compound, system, method, remark, Ea from the start of the path [eV], transition state energy ETS referenced to the free reactants [eV], "effective barrier (largest energy rise from an earlier to a later state along the pathway, including desorption) [eV]"
α-cristobalite SiO2(101) at a single-silanol coverage of 4.9 groups/nm², "etch step (*O)3Sn(OH) + HCl(g) → (*O)3SnCl + H2O(g) (HCl replacing OH; Sn in place of the reacting Si atom), A_cell = 1.63 nm²", HSE06-D3(BJ)//r²SCAN+rVV10 with a ωB97M-V cluster correction, r2SCAN+rVV10 missed its lab check on barriers; a higher saddle may lie on the way; the saddle covers only a later part of the step, 0.23, -0.94, 0.59